r2SCAN predicts that the 121Sb nuclear gamma resonance (NGR) spectrum of Mg6SbZn (#38) has an isomer shift against InSb (Sb) of -0.83 mm/s, a quadrupole coupling (Sb) of -3.20 mm/s, a field gradient Vzz (Sb) of 7.31 ×10²¹ V/m² and a field gradient's asymmetry (Sb) of 0.66.
r2SCAN predicts that CrSe8Ti4 (#166) has a net moment of 0.44 μB per atom.
r2SCAN+rVV10 predicts that Au2SrTe2 (#164) has an elastic constant (C11) of 119 GPa, an elastic constant (C12) of 61.4 GPa, an elastic constant (C13) of 21.7 GPa, an elastic constant (C33) of 34.1 GPa, an elastic constant (C44) of 7.7 GPa and an elastic constant (C14) of 1.5 GPa.
r2SCAN+rVV10 shifted to the HSE06 gap predicts that C10H8N2 (#14) has a refractive index at 589 nm (at 28° from a) of 1.52, a refractive index at 589 nm (along b) of 1.84 and a refractive index at 589 nm (at 26° from c) of 2.18.
r2SCAN gives Ce9Ni26P12 (#187) a resistivity times mean free path along worst axis of 128 ×10⁻¹⁶ Ω m² and a spin polarisation of current of -1 %.
r2SCAN gives ClLuO4W (#2) a bulk modulus of 74 GPa.
r2SCAN gives Ga2La2Pt3 (#63) a states at the Fermi level per eV per atom of its element (La 5d) of 0.59, a states at the Fermi level per eV per atom of its element (La 4f) of 0.064, a states at the Fermi level per eV per atom of its element (Pt 5d) of 0.14, a states at the Fermi level per eV per atom of its element (Ga 4s) of 0.026 and a states at the Fermi level per eV per atom of its element (Ga 4p) of 0.37.
r2SCAN predicts that Hf6BSb2 (P-62m) has a calculated band gap with spin-orbit coupling of 0.00 eV.
r2SCAN+rVV10 gives La3ScSr3Te8 (#166) a nearest neighbours (Sc–Te) of 3.03 Å, a nearest neighbours (La–Te) of 3.22 Å and a nearest neighbours (Sr–Te) of 3.26 Å.
r2SCAN+rVV10 gives MnSbSe3 (#62) a volume of 23.8 Å³ per atom.
r2SCAN predicts that AlMg8Zn2 (#71) has a volume of 20.3 Å³ per atom.
r2SCAN+rVV10 predicts that CsRbTiSe2S (C2/m) has an electrons per atom (filled shells, Cs 5p) of 6.0, a band centre from the valence band top (filled shells, Cs 5p) of -7.54 eV, an electrons per atom (filled shells, Rb 4p) of 6.0, a band centre from the valence band top (filled shells, Rb 4p) of -9.98 eV, an electrons per atom (filled shells, Ti 3d) of 2.7 and an electrons per atom (filled shells, Se 4p) of 4.8.
r2SCAN+rVV10 predicts that Ba5BrS4 (#71) has an energy of formation of -2.35 eV per atom.
HSE06 gives AuP5Sr8 (#82) a calculated least direct gap of 1.77 eV, a calculated band gap with spin-orbit coupling of 1.43 eV and a calculated least direct gap with spin-orbit coupling of 1.58 eV.
r2SCAN gives AsNbRu (#189) an interband ε2 (0.5 eV) of 71, an interband ε2 (0.75 eV) of 52, an interband ε2 (1 eV) of 39, an interband ε2 (1.25 eV) of 34, an interband ε2 (1.5 eV) of 33 and an interband ε2 (2 eV) of 30.
r2SCAN gives Hf2Co2Ni5 (C2/m) a mean Bader basin volume (Hf) of 12.8 Å³, a mean Bader basin volume (Co) of 11.9 Å³ and a mean Bader basin volume (Ni) of 12.7 Å³.
r2SCAN+U gives As3Mn3Na3O15Sm (#176) an other spins edge below the valence band top of 1.41 eV and an other spins edge above the conduction band bottom of 1.47 eV.
r2SCAN+rVV10 predicts that thiogallate-type cadmium aluminum selenide has a mean electron mass of 0.22 electron masses.
HSE06 gives C2InKO6 (#148) a calculated band gap of 5.40 eV.
r2SCAN predicts that Ca2YRhO6 (P21/c) has a volume of 12.7 Å³ per atom.
r2SCAN predicts that Mg2C3 (dimagnesium tricarbide) (#12) has an elastic constant (C11) of 179 GPa, an elastic constant (C12) of 74.7 GPa, an elastic constant (C13) of 106 GPa, an elastic constant (C22) of 182 GPa, an elastic constant (C23) of 54.9 GPa and an elastic constant (C33) of 250 GPa.
r2SCAN gives FeIO6Sr (#149) a field gradient Vzz (I) of 0.59 ×10²¹ V/m², a field gradient's asymmetry (I) of 0.04, a quadrupole coupling size (I) of 9.87 MHz, a highest NQR line (I) of 2.96 MHz, a field gradient Vzz (O) of 13.1 ×10²¹ V/m² and a field gradient's asymmetry (O) of 0.27.
r2SCAN+rVV10 gives CsNaMg2P2 (P4mm) an electron mass (in the ab plane) of 0.24 m_e and an electron mass (along c) of 0.31 m_e.
r2SCAN predicts that Pd9Au2In (P4/mmm) (remark: metallic, and in good metals electrons carry most of the heat) has a bulk over shear modulus of 3.86, a longitudinal sound speed of 4.23 km/s, a transverse sound speed of 1.86 km/s, a mean sound speed of 2.10 km/s, a Debye temperature of 249 K and a minimum lattice thermal conductivity of 0.71 W/(m K).